First-principles data

| Compound | Symmetry | Method | Density [g/cm³] | Energy above competing phases [meV/atom] | Cohesive energy [eV/atom] | States at Fermi level [per eV per atom] |
|---|---|---|---|---|---|---|
| AgCrTeO<sub>6</sub> | P312, trigonal | DFT (PBE) | 5.54 | 118 | 4.12 | 0.22 |